Simulation summary

compound & space group & method & result & observed \\
\hline
orthorhombic SbF₃ & Ama2, No. 40 & optB86b-vdW & density 4.64 g/cm³; energy above competing phases -102 meV/atom & density 4.38 g/cm³ (orthorhombic, 298 K) \\
tetragonal CrSnNbO₆ & P4₂nm, No. 102 & DFT-r2SCAN & net moment 0.0 μB/atom & - \\